Computed values

Calculations on orthorhombic SnTi2Zr in Cmcm, No. 63 with DFT-r2SCAN yield an elastic stiffness C11 of 152 GPa, an elastic stiffness C12 of 83.3 GPa, an elastic stiffness C13 of 103 GPa, an elastic stiffness C22 of 205 GPa, an elastic stiffness C23 of 74.6 GPa and an elastic stiffness C33 of 150 GPa.
Calculations on monoclinic Ba2Mn3Se6O18 in P2_1/c, No. 14 with r²SCAN+U yield an elastic stiffness C11 of 103 GPa, an elastic stiffness C12 of 45.5 GPa, an elastic stiffness C13 of 31.7 GPa, an elastic stiffness C22 of 113 GPa, an elastic stiffness C23 of 33.0 GPa and an elastic stiffness C33 of 46.1 GPa.